| crystal | space group | theory | remark | result |
|---|---|---|---|---|
| Ti5TaAlSnO | No. 31 | DFT (r2SCAN) | the magnetic order is undecided | maximum magnetic moment on an individual atom 0.14 μ_B; spontaneous magnetization 0.06 T; abs((N_↑ − N_↓)/(N_↑ + N_↓)) at EF 10 %; magnetic energy difference ΔE = E_other − EFM (lowest-energy other order) 0.7 meV per magnetic atom |
| Sr2ScGaSe5 | No. 36 | DFT (r2SCAN) | - | atomic volume 26.1 Å³/atom |
| NaLi5Cu3Sn3 | No. 156 | DFT (r2SCAN) | - | shear modulus μ 28 GPa; Young's modulus E 69 GPa |
| Mg2NiPt | No. 225 | DFT (r2SCAN) | - | shear modulus μ 45 GPa; Young's modulus E 120 GPa |